compound; symmetry; case; functional; remark; surface energy σ [J/m²]
TiAu4; I4/m; (110) surface, 4.6 Å film; GGA-PBEsol; -; 1.4
MoAl₂(0 1 0) surface; Cmmm; 6.1 Å film; r²SCAN; doubtful: it includes the strain energy of another functional's geometry; 2.0
ordered NiGe₀.₅Si₀.₅(0 1 0) surface; Pmc2₁; 16.9 Å film; DFT-LDA; doubtful: it includes the strain energy of another functional's geometry; 2.4
MnCrGa₂(1 1 0) surface; Fm-3m; 8.2 Å film; PET-OMat-S (machine-learned potential); -; 1.2